First-principles data

wurtzite Zn$_{0.67}$Mg$_{0.33}$O(0001) capacitor with short-circuited Mo(110) electrodes, 8 cation planes thick, ordered alloy with zigzag chains of the rarer cation, bcc Mo strained to fit the film, single domain by r²SCAN+rVV10 (remark: not checked against measurements; the electrode is strained by up to 5.3%; an interface reacted) → strain normal to the interface at the film's mid-thickness, taking bulk with the same in-plane lattice as zero 0.3 %